LiMn3Nb8O16 (space group P2)
functional: r²SCAN
remark: the magnetic order is undecided
largest atom-resolved magnetic moment: 4.17 Bohr magnetons
saturation magnetic polarisation J_s: 0.52 T
abs((N_↑ − N_↓)/(N_↑ + N_↓)) at E_F: 12 %
energy advantage of parallel spin alignment over the best alternative arrangement: -0.3 meV per magnetic atom

MoCrAl3Si (space group Pc)
functional: GGA-PBEsol
largest atom-resolved magnetic moment: 0.95 Bohr magnetons
saturation magnetic polarisation J_s: 0.00 T
abs((N_↑ − N_↓)/(N_↑ + N_↓)) at E_F: 0.00 %
energy advantage of parallel spin alignment over the best alternative arrangement: -6 meV per magnetic atom

Co5Ni3 (space group Cmmm)
functional: r²SCAN
largest atom-resolved magnetic moment: 2.01 Bohr magnetons
saturation magnetic polarisation J_s: 1.55 T
abs((N_↑ − N_↓)/(N_↑ + N_↓)) at E_F: 69 %
energy advantage of parallel spin alignment over the best alternative arrangement: 120 meV per magnetic atom

CoOsO4 (space group C2/m)
functional: HSE
largest atom-resolved magnetic moment: 2.57 Bohr magnetons
saturation magnetic polarisation J_s: 0.00 T
energy advantage of parallel spin alignment over the best alternative arrangement: -21 meV per magnetic atom

HgMnTeO6 (space group P312)
functional: r2SCAN+U
largest atom-resolved magnetic moment: 2.63 Bohr magnetons
saturation magnetic polarisation J_s: 0.32 T
energy advantage of parallel spin alignment over the best alternative arrangement: 1 meV per magnetic atom

(H3O)PbFe5(HSO4)6(SO4)6 (space group P1)
functional: r2SCAN+U+rVV10
remark: the magnetic order is undecided
largest atom-resolved magnetic moment: 4.07 Bohr magnetons
saturation magnetic polarisation J_s: 0.06 T
energy advantage of parallel spin alignment over the best alternative arrangement: -3.8 meV per magnetic atom

Co2IrPd6 (space group P-3m1)
functional: r²SCAN
remark: the magnetic order is undecided
largest atom-resolved magnetic moment: 2.14 Bohr magnetons
saturation magnetic polarisation J_s: 0.00 T
abs((N_↑ − N_↓)/(N_↑ + N_↓)) at E_F: 0.00 %
energy advantage of parallel spin alignment over the best alternative arrangement: -0.8 meV per magnetic atom

La2CuCoO6 (space group P21/c)
functional: r²SCAN
largest atom-resolved magnetic moment: 2.51 Bohr magnetons
saturation magnetic polarisation J_s: 0.00 T
energy advantage of parallel spin alignment over the best alternative arrangement: 17 meV per magnetic atom

HfMn2N (space group P4/nmm)
functional: r²SCAN
largest atom-resolved magnetic moment: 3.61 Bohr magnetons
saturation magnetic polarisation J_s: 0.00 T
abs((N_↑ − N_↓)/(N_↑ + N_↓)) at E_F: 0.00 %

MnCo2Al4 (space group R-3m)
functional: r²SCAN
largest atom-resolved magnetic moment: 3.17 Bohr magnetons
saturation magnetic polarisation J_s: 0.00 T
abs((N_↑ − N_↓)/(N_↑ + N_↓)) at E_F: 0.00 %
energy advantage of parallel spin alignment over the best alternative arrangement: -16 meV per magnetic atom

LiGdMg14Se16 (space group I4/mmm)
functional: r²SCAN
remark: the magnetic order is undecided
largest atom-resolved magnetic moment: 0.89 Bohr magnetons
saturation magnetic polarisation J_s: 0.02 T

CaNi2O4 (space group Pbcm)
functional: HSE
remark: the magnetic order is undecided
largest atom-resolved magnetic moment: 0.90 Bohr magnetons
saturation magnetic polarisation J_s: 0.00 T
energy advantage of parallel spin alignment over the best alternative arrangement: 0.0 meV per magnetic atom

PaFe3 (space group P63/mmc)
functional: r²SCAN
largest atom-resolved magnetic moment: 2.26 Bohr magnetons
saturation magnetic polarisation J_s: 1.04 T
abs((N_↑ − N_↓)/(N_↑ + N_↓)) at E_F: 77 %
energy advantage of parallel spin alignment over the best alternative arrangement: 35 meV per magnetic atom

Al24Ge5TcO48 (space group P2/m)
functional: r²SCAN
remark: the magnetic order is undecided
largest atom-resolved magnetic moment: 1.67 Bohr magnetons
saturation magnetic polarisation J_s: 0.04 T
energy advantage of parallel spin alignment over the best alternative arrangement: 0.0 meV per magnetic atom

Bi2NiO6 (space group P42/mnm)
functional: r2SCAN+U
largest atom-resolved magnetic moment: 1.69 Bohr magnetons
saturation magnetic polarisation J_s: 0.00 T
energy advantage of parallel spin alignment over the best alternative arrangement: -12 meV per magnetic atom

Mg4Ta5C8 (space group Immm)
functional: r²SCAN
remark: the magnetic order is undecided
largest atom-resolved magnetic moment: 0.03 Bohr magnetons
saturation magnetic polarisation J_s: 0.04 T
abs((N_↑ − N_↓)/(N_↑ + N_↓)) at E_F: 21 %

Ta3Cr3N (space group Fd-3m)
functional: r²SCAN
largest atom-resolved magnetic moment: 0.78 Bohr magnetons
saturation magnetic polarisation J_s: 0.09 T
abs((N_↑ − N_↓)/(N_↑ + N_↓)) at E_F: 54 %

Sc3FeCo8 (space group R3m)
functional: r²SCAN
largest atom-resolved magnetic moment: 3.19 Bohr magnetons
saturation magnetic polarisation J_s: 0.98 T
abs((N_↑ − N_↓)/(N_↑ + N_↓)) at E_F: 66 %
energy advantage of parallel spin alignment over the best alternative arrangement: 34 meV per magnetic atom

Ca6Ni16Ge7 (space group Fm-3m)
functional: r²SCAN
remark: the magnetic order is undecided
largest atom-resolved magnetic moment: 0.29 Bohr magnetons
saturation magnetic polarisation J_s: 0.06 T
abs((N_↑ − N_↓)/(N_↑ + N_↓)) at E_F: 13 %
energy advantage of parallel spin alignment over the best alternative arrangement: 3 meV per magnetic atom

B2 CoGa (space group Pm-3m)
functional: r²SCAN
largest atom-resolved magnetic moment: 0.72 Bohr magnetons
saturation magnetic polarisation J_s: 0.00 T
abs((N_↑ − N_↓)/(N_↑ + N_↓)) at E_F: 0.00 %
energy advantage of parallel spin alignment over the best alternative arrangement: -39 meV per magnetic atom

Ni18Rh2O21 (space group C2/m)
functional: r2SCAN+U
largest atom-resolved magnetic moment: 1.66 Bohr magnetons
saturation magnetic polarisation J_s: 0.00 T
energy advantage of parallel spin alignment over the best alternative arrangement: -92 meV per magnetic atom

MnN (manganese mononitride) (space group P4/mmm)
functional: r²SCAN
largest atom-resolved magnetic moment: 3.38 Bohr magnetons
saturation magnetic polarisation J_s: 0.08 T
abs((N_↑ − N_↓)/(N_↑ + N_↓)) at E_F: 1 %
energy advantage of parallel spin alignment over the best alternative arrangement: -121 meV per magnetic atom
expt.: MnN (θ, tetragonally distorted rocksalt, I4/mmm): ordered moment 3.3 μB (for Mn, 298 K, neutron powder diffraction)

Ta2ReCo (space group Fm-3m)
functional: r²SCAN
largest atom-resolved magnetic moment: 1.64 Bohr magnetons
saturation magnetic polarisation J_s: 0.32 T
abs((N_↑ − N_↓)/(N_↑ + N_↓)) at E_F: 38 %
energy advantage of parallel spin alignment over the best alternative arrangement: 26 meV per magnetic atom

Gd4O3(O2)3 (space group Cm)
functional: r2SCAN+rVV10
remark: the magnetic order is undecided
largest atom-resolved magnetic moment: 6.85 Bohr magnetons
saturation magnetic polarisation J_s: 0.00 T
energy advantage of parallel spin alignment over the best alternative arrangement: -2 meV per magnetic atom

Cu2ReCl6 (space group C2/c)
functional: r²SCAN
largest atom-resolved magnetic moment: 1.71 Bohr magnetons
saturation magnetic polarisation J_s: 0.00 T
energy advantage of parallel spin alignment over the best alternative arrangement: -25 meV per magnetic atom

Ga15RuN16 (space group Cm)
functional: r²SCAN
largest atom-resolved magnetic moment: 0.49 Bohr magnetons
saturation magnetic polarisation J_s: 0.03 T
energy advantage of parallel spin alignment over the best alternative arrangement: 270 meV per magnetic atom

Sr2MnGe3(PO4)6 (space group P-1)
functional: r2SCANh
remark: the magnetic order is undecided
largest atom-resolved magnetic moment: 4.28 Bohr magnetons
saturation magnetic polarisation J_s: 0.14 T
energy advantage of parallel spin alignment over the best alternative arrangement: 0.0 meV per magnetic atom

Cu3O2(O2) (space group P-1)
functional: r2SCAN+U+rVV10
largest atom-resolved magnetic moment: 0.64 Bohr magnetons
saturation magnetic polarisation J_s: 0.00 T
energy advantage of parallel spin alignment over the best alternative arrangement: -47 meV per magnetic atom

V5S9 (space group Pnma)
functional: r²SCAN
largest atom-resolved magnetic moment: 1.81 Bohr magnetons
saturation magnetic polarisation J_s: 0.31 T
abs((N_↑ − N_↓)/(N_↑ + N_↓)) at E_F: 94 %
energy advantage of parallel spin alignment over the best alternative arrangement: 9 meV per magnetic atom

CrZr15O7N17 (space group P1)
functional: r²SCAN
remark: the magnetic order is undecided
largest atom-resolved magnetic moment: 0.89 Bohr magnetons
saturation magnetic polarisation J_s: 0.02 T
energy advantage of parallel spin alignment over the best alternative arrangement: 0.0 meV per magnetic atom

CsSrMnCrN4 (space group P21/m)
functional: r²SCAN
largest atom-resolved magnetic moment: 1.48 Bohr magnetons
saturation magnetic polarisation J_s: 0.00 T
energy advantage of parallel spin alignment over the best alternative arrangement: -81 meV per magnetic atom

Na18PtV5Cl36 (space group P2)
functional: HSE
remark: the magnetic order is undecided
largest atom-resolved magnetic moment: 1.76 Bohr magnetons
saturation magnetic polarisation J_s: 0.08 T